{"formula": "chalcopyrite LiAlTe2", "xc": "diffusion Monte Carlo on cohesion (with LDA's fixed nodes)", "DMC cohesive energy [eV atom⁻¹]": 3.41}